DFT results

Calculations on a neutral O interstitial defect in Al2 C3 Ti5 (R$\bar{3}$m, #166) (relative to the pure elements, supercell of 40 atoms) with r²SCAN (remark: doubtful: it includes the strain energy of another functional's geometry) yield a formation energy of -3.85 eV.